Computed values

Compound, Case, Method, Remark, "Surface stress fxx (x along the 6.46 Å cell edge, tensile > 0) [N/m]", "Surface stress ⊥ 6.46 Å cell edge (+ tensile, − compressive) [N/m]", Shear surface stress along the 6.46 Å cell edge (absolute value) [N/m]
free-standing wurtzite (P6_3mc) ZnO(0001) slab with 6 cation layers, "2×2, +1 O²⁻ on the positive face and −1 O²⁻ on the negative face, per 36 Å² cell", r²SCAN+rVV10, not checked against measurements, 0.33, 0.33, 0.00